{"formula": "gaseous MoF5(OH)", "case": "name: pentafluoro(hydroxo)molybdenum", "xc": "ωB97X-D3(BJ)", "shortest Mo–F bond length (central atom to ligand) [angstrom]": 1.830, "longest centre–ligand distance r_max(Mo–F) [angstrom]": 1.845, "Mo–O interatomic distance [angstrom]": 1.819, "smallest angle between two Mo–F bonds at the same Mo atom [°]": 85, "max. bond angle F-Mo-F [°]": 179, "smallest F–Mo–O bond angle [°]": 85}
{"formula": "amorphous Al2O3 with 7.2 F per nm²", "case": "C atom (bonded to 3 H and Al; one of 2 alike) of intact adsorbed AlMe3, coverage 0.90 per nm²", "xc": "PBEsol ΔSCF on r2SCAN+rVV10 geometries", "remark": "not checked against measurements; one small patch, and a learned potential made the glass; the surface is metastable, as it has a lower form; partly dissociated, with a bond stretched by over 18%; at best metastable, as a reacted form is lower; a bond of the surface opens", "chemical shift of the carbon 1s binding energy relative to carbon bound to 3 H and Al in vapour-phase trimethylaluminium [eV]": 0.28}
{"formula": "beta-Ga2O3", "sg": "C2/m", "case": "V_{Ga}-mediated Zr_{Ga} diffusion, path: the lowest for long-range travel along one line, charge -2", "xc": "HSE06", "remark": "depends on the cell's size; not checked against measurements", "barrier height for migration [eV]": 2.31}
{"formula": "monoclinic HfO4Zr", "sg": "P21", "case": "point defect B_{O}, ordered alloy, 2a site coordinated by 2 Zr, 1 Hf and 1 O at an average distance of 2.21 Å", "xc": "HSE06", "remark": "a further charge may be stable", "most positive stable charge state [e]": 3, "lower limit of the stable charge states [e]": -3}
{"formula": "TiSi2", "sg": "Fddd", "case": "Ti migration by the vacancy mechanism, self-diffusion, axes a < b < c", "xc": "r²SCAN", "remark": "not checked against measurements; an upper bound; activation energies built on it missed their lab check", "migration energy along [011] [eV]": 3.84, "upper-bound activation energy for migration in three dimensions [eV]": 4.48}
{"formula": "V–Ta pair (neutral atoms, isolated)", "case": "lowest state identified, atoms colliding head-on, vs. initial relative kinetic energy", "xc": "scalar-relativistic PBE0", "remark": "not checked against measurements", "distance of closest approach at 300 eV [angstrom]": 0.833, "distance of closest approach at 1000 eV [angstrom]": 0.622, "distance of closest approach at 3000 eV [angstrom]": 0.4473}
{"formula": "beta-N4Si3", "sg": "P63/m", "case": "point defect Ta_{i}, lowest-energy structure taken separately for each charge", "xc": "HSE06", "remark": "not checked against measurements", "(2+/1+) level relative to the valence band maximum [eV]": 3.12, "shift per unit pressure of the (+2/+1) defect level measured from the valence band edge, ET − EV [meV/GPa]": -1, "pressure derivative of the (+2/+1) level depth below the conduction-band minimum [meV/GPa]": 15}
{"formula": "layered hexagonal AlN doped with 33.3 cat% In, held flat", "case": "epitaxial constraint: wurtzite-phase (0001), biaxial strain -2%, single quasirandom configuration, Al32In16N48", "xc": "HSE06 on r2SCAN+rVV10 geometries", "remark": "not checked against measurements", "highest occupied eigenvalue with the wurtzite film's set to zero (anion alignment) [eV]": 0.22, "CBM relative to the wurtzite film's CBM (anion-aligned) [eV]": -0.18}